Calculated properties

crystal  space group  functional  formation energy per atom [eV/atom]  measured
Sr3Sc2ZrAs6  C2/m  r²SCAN+rVV10  -1.34  -
Ba3PtAs  P21/c  r²SCAN+rVV10  -1.01  -
ordered Sr0.5Ca0.5HfO3  Imm2  r2SCAN  -3.63  -
Mg4In2Bi  Cmcm  r2SCAN  -0.07  -
copper arsenate (Cu3(AsO4)2)  P-1  r2SCAN  -1.08  Cu3(AsO4)2 (P21/c): formation enthalpy = -1522.6 kJ/mol (298 K)
RbNaIrCl6  P312  r²SCAN+rVV10  -1.35  -
Cs2CdGeS4  Fddd  r²SCAN+rVV10  -1.02  -
KAg(NO3)2  P21/c  r2SCAN  -0.68  -
Fe8N3  C2  r2SCAN  0.01  -
C9H8ClN9O6  P-1  r²SCAN+rVV10  -0.05  -
Nb2Co3Ir3  Pmmm  r2SCAN  -0.35  -
KMnVCl6  P312  r²SCAN+U+rVV10  -1.72  -
Sc2ZrRh3  Cmmm  r2SCAN  -0.99  -
ordered Sc3In0.5Al0.5  P4/mmm  r2SCAN  -0.31  -
Li4MgRh2Ge  P-4m2  r2SCAN  -0.38  -
Mg2NiCu  Fm-3m  r2SCAN  -0.07  -